Formula, Symmetry, System, Functional, Remark, E_vac − E_CBM [eV]
(001)-oriented La3AlCrS7 surface, P21, "S-terminated, with S and La beneath, from the bulk band edges", HSE06 hybrid DFT, -, 3.34
(012)-oriented C7H6NNaO3S2 surface, P212121, "H-terminated, with H, H and NaHOS beneath, from the bulk band edges", r2SCAN+rVV10, -, 3.08
(112)-oriented Rb3Mn2Cl7 surface, I4/mmm, "terminated by half a plane of Cl, with Cl, Rb, half a plane of Cl and Mn beneath, from the bulk band edges", HSE06 hybrid DFT, -, 2.09
(1-10)-oriented Cu2ZnSnSe3S surface, P1, "CuSnSeS-terminated, with ZnSe beneath, from the bulk band edges", r2SCAN meta-GGA, -, 5.08
(01-2)-oriented Na2Ni(SeO4)2·2H2O surface, P-1, "H-terminated, with H, 2 O and Na beneath, from the bulk band edges", r2SCAN+U, -, 3.11
(100)-oriented CaTaO2N surface, Pmc21, "CaO-terminated, with O beneath, from the bulk band edges", r2SCAN meta-GGA, -, 1.08
(101)-oriented Zr2Pt2GaBi surface, I-42d, "ZrBi-terminated, with Pt beneath, from the bulk band edges", HSE06 hybrid DFT, -, 3.08
(110)-oriented CaNiSi2O6 surface, C2/c, "O-terminated, with Ni beneath, from the bulk band edges", HSE06 hybrid DFT, -, 2.15
(001)-oriented BaZrN2 surface, P4/nmm, "Ba-terminated, with N beneath, from the bulk band edges", HSE06 hybrid DFT, -, 0.48
(011)-oriented SrTi4O8 surface, P-1, "terminated by half a plane of O, with half a plane of O and Ti beneath, from the bulk band edges", HSE06 hybrid DFT, -, 4.09
(001)-oriented LaEr3S6 surface, P21/m, "S-terminated, with ErS beneath, from the bulk band edges", r2SCAN meta-GGA, 4f levels left out, 3.95
ZrAuIn, F-43m, "(100) surface, ending in half a plane of Au over ZrIn, from the bulk band edges", HSE06 hybrid DFT, -, 3.99
(110)-oriented PdP2 surface, C2/c, "terminated by half a plane of P, with P and Pd beneath, from the bulk band edges", r2SCAN meta-GGA, -, 5.04
(11-20)-oriented Al2(CN2)3 surface, R-3c, "CN4-terminated, with 2 C beneath, from the bulk band edges", r2SCAN meta-GGA, -, 4.28
(110)-oriented Ge2ON2 surface, Cmc21, "GeN-terminated, with O beneath, from the bulk band edges", HSE06 hybrid DFT, -, 3.47
(010)-oriented CuNiF4 surface, P21/c, "terminated by 2 F, with CuNi beneath, from the bulk band edges", r2SCAN+U, -, 6.13
(100)-oriented RuGa3 surface, P42/mnm, "terminated by half a plane of Ga, with RuGa2 beneath, from the bulk band edges", HSE06 hybrid DFT, -, 4.04
Ag2ZnIn2S5, Cm, "(010) surface, ending in Ag2ZnIn2S5 over Ag2ZnIn2S5, from the bulk band edges", HSE06 hybrid DFT, -, 4.76
ZnPtF6, R-3, "(0001) surface, ending in half a plane of Zn over 3 F, from the bulk band edges", r2SCAN meta-GGA, -, 6.93
CrTiWO6, P42nm, "(110) surface, ending in O (out of 3 O) over 2 O (out of 3 O) and Cr2Ti2W2O6, from the bulk band edges", r2SCAN+U, -, 5.24
Ba2DyNbO6, Fm-3m, "(100) surface, ending in DyNbO4 over O, from the bulk band edges", r2SCAN meta-GGA, 4f levels left out, 2.02
(10-11)-oriented corundum-type Mg4Nb2O9 surface, -, "terminated by O (out of 3 O), with Mg (out of Mg2Nb), O (out of 3 O), 2 O (out of 3 O), MgNb (out of Mg2Nb), 2 O (out of 3 O) and Mg2Nb beneath, from the bulk band edges", HSE06 hybrid DFT, -, 2.47
(110)-oriented ordered inverse spinel Mg2SnO4 surface, P4122, "terminated by half a plane of Mg, with MgO2 beneath, from the bulk band edges", HSE06 hybrid DFT, -, 2.58
(001)-oriented Sc2TeSe2 surface, Immm, "terminated by half a plane of Te, with Sc beneath, from the bulk band edges", HSE06 hybrid DFT, -, 4.98
bismuthinite (Bi2S3), Pnma, "(201) surface, ending in S over 2 Bi, from the bulk band edges", r2SCAN+rVV10, -, 4.13
(210)-oriented perovskite CsCdF3 surface, -, "terminated by half a plane of CsF, with CdF2 beneath, from the bulk band edges", HSE06 hybrid DFT, -, 2.06
(001)-oriented Sr2TaMoO6 surface, I4/m, "TaMoO4-terminated, with Sr2O2 beneath, from the bulk band edges", HSE06 hybrid DFT, -, 1.73
(11-1)-oriented CrSnO4 surface, P21/c, "O-terminated, with O and Cr2Sn2O4 beneath, from the bulk band edges", HSE06 hybrid DFT, -, 5.37
(110)-oriented Ba3In2P4 surface, C2/c, "Ba-terminated, with P beneath, from the bulk band edges", HSE06 hybrid DFT, -, 1.55
(110)-oriented Cs2PtCl4 surface, P4/mmm, "terminated by half a plane of Cs, with Cl beneath, from the bulk band edges", r2SCAN+rVV10, -, 2.12
(11-20)-oriented MgCd4S5 surface, R3m, "MgCd4S5-terminated, with MgCd4S5 beneath, from the bulk band edges", HSE06 hybrid DFT, -, 4.17
(001)-oriented C8H16CoO12 surface, P-1, "H-terminated, with H and O beneath, from the bulk band edges", r2SCAN+U+rVV10, -, 2.57